Simulation summary

Calculations on LiCa₂BiO (space group P4/mmm, no. 123) with G0W0 from HSE06 with spin-orbit coupling yield a signed inversion gap at the G0W0 level (negative when bands are inverted) of 1.16 eV, a G0W0 class margin of 1.16 eV and a lasting inversion energy E_inv at the G_0W_0 level of 1.16 eV.
Calculations on ordered Ba₀.₅Sr₀.₅PbSn (space group P2/m, no. 10) with r2SCAN+rVV10 yield a density of 6.97 g/cm³, an energy relative to competing phases of 31 meV atom⁻¹, a cohesion energy of 3.50 eV atom⁻¹ and a DOS at the Fermi level of 0.01 per eV per atom.
With HSE06+D3, we obtain for C₂₈H₂O₂N₂₈S₁₂ (space group P1̄, no. 2) a density of 1.96 g/cm³ and an energy relative to competing phases of 361 meV atom⁻¹.
Calculations on Bi3GaSe6 (space group Pnma) with r2SCAN yield a ΔHf of -0.49 eV atom⁻¹.
Calculations on BaIrTe3 (space group Pnma) with r2SCAN yield a ΔHf of -0.91 eV atom⁻¹.
Calculations on SbSeI (antimony selenide iodide) (space group Pnma, no. 62) with diffusion Monte Carlo on cohesion (with LDA's fixed nodes) yield an E_coh (DMC) of 2.52 eV atom⁻¹.
With r2SCAN, we obtain for Ni₂Pd₆Sb (space group Immm, no. 71) (remark: the magnetic order is undecided) a net magnetic moment μ of 0.00 μ_B/atom.
Calculations on TiMoO₄F₂ (space group Pm, no. 6) with r2SCAN+rVV10 yield a cell volume per atom of 12.0 Å3/atom.
With r2SCAN, we obtain for LiTi(CN₂)₂ (space group Pbcn, no. 60) a net magnetic moment μ of 0.12 μ_B/atom.
With r2SCAN, we obtain for a (010)-oriented KLaTc₂O₆ surface (space group Pmn2₁, no. 31) a surface energy γ of 1.39 J m⁻².
Calculations on Sr₂NiSi (space group R3m, no. 160) with r2SCAN+rVV10 (remark: the magnetic order is undecided) yield a net magnetic moment μ of 0.06 μ_B/atom.
Calculations on CrRhS₃ (space group R3̄, no. 148) with r2SCAN+rVV10 yield a density of 5.06 g/cm³ and a cohesion energy of 4.58 eV atom⁻¹.